Simulation summary

Formula  Case  Method  Remark  Most negative segregation energy among the sites, from the most stable site in bulk W (negative = attractive) [eV]
Si-doped Σ9 (221)[1-10] symmetric tilt grain boundary in bcc W  areal solute density 1.11 atoms/nm²  DFT (PBEsol)  the same calculation in r2SCAN missed its lab check  -1.96